Calculated properties

Compound & Symmetry & Theory & Remark & Formation energy [eV/atom] \\
\hline
In2AlN2As & Imm2 & HSE06 & doubtful: it includes the strain energy of another functional's geometry & -0.26 \\
Cl6KNa2Y & R-3 & HSE06 & - & -2.19 \\
Au12Cu3Zn & P4/mmm & PBEsol & - & -0.05 \\
ZrBi & P213 & HSE06 & doubtful: it includes the strain energy of another functional's geometry & -0.53 \\
Mg6SiGe3 & Amm2 & PBEsol & - & -0.15 \\
NbTi5Zn6 & Immm & MACE-MPA-0 (machine-learned potential) & - & -0.18 \\
Cr16MoNb4V3 & P-43m & PBEsol & - & 0.02 \\
dihafnium nitride (Hf2N) & Pnnm & SevenNet-0 (machine-learned potential) & - & -1.30 \\